formula  system  method  remark  result
V_O in a-InGaZnO₄ (cooling rate 3 K/ps)  number of atoms: 168, sample index: 1, Fermi level: CBM, reference: ½O₂  HSE  a learned potential made the glass; not checked against measurements; the highest saddle's energy is only estimated  lowest formation energy plus long-range migration barrier (charge +2) 3.69 eV
a-Ga-Zn-O (Ga:Zn = 2:1) containing an H_i defect  number of atoms: 168, sample index: 3, Fermi level: CBM, reference: ½H₂  HSE  a learned potential made the glass; the activation energy is too high, to judge by measurements  lowest formation energy plus long-range migration barrier (charge +1) 0.93 eV
vacant O site in amorphous In–Ga–Zn oxide (In:Ga:Zn = 1:1:2)  number of atoms: 162, sample index: 4, Fermi level: CBM, reference: ½O₂  DD-PBE0  a learned potential made the glass; not checked against measurements; corrected for the glass's own relaxation  lowest formation energy plus long-range migration barrier (charge +2) 4.51 eV
vacant O site in amorphous In–Ga–Zn oxide (In:Ga:Zn = 2:1:2)  mean over samples, EF = E_CBM, vs. ½O₂  HSE  a learned potential made the glass; not checked against measurements  lowest formation energy plus long-range migration barrier (charge +2) 3.14 eV
vacant O site in amorphous In–Ga–Zn oxide (In:Ga:Zn = 2:1:1)  number of atoms: 171, sample index: 1, Fermi level: CBM, reference: ½O₂  HISS  a learned potential made the glass; not checked against measurements; corrected for the glass's own relaxation  lowest formation energy plus long-range migration barrier (charge +2) 4.65 eV
missing oxygen atom in amorphous In-Ga oxide with an In-to-Ga atomic ratio of 1:5  number of atoms: 180, sample index: 6, Fermi level: CBM, reference: ½O₂  DD-PBE0  a learned potential made the glass; not checked against measurements; corrected for the glass's own relaxation  lowest formation energy plus long-range migration barrier (charge +2) 5.76 eV
interstitial H in amorphous In-Zn oxide (In:Zn = 1:2)  mean over samples, Fermi level at the conduction band minimum, against ½H2  DD-PBE0  a learned potential made the glass; the activation energy is too high, to judge by measurements  lowest formation energy plus long-range migration barrier (charge +1) 0.35 eV
a-In-Ga-O (In:Ga = 3:1) containing an H_i defect  number of atoms: 180, sample index: 4, Fermi level: CBM, reference: ½H₂  HSE  a learned potential made the glass; the activation energy is too high, to judge by measurements  lowest formation energy plus long-range migration barrier (charge +1) -0.05 eV